RPBE//rev-vdW-DF2 run on the reaction Ru(C6H6)(tmm)* + O* → Ru(cyclo[CCHCHCHCHCH])(tmm)* + OH* on Ru(0001), tmm: trimethylenemethane (remark: this method puts whole depositions too far uphill) finished: ΔE_rxn (species adsorbed separately) = -1.28 eV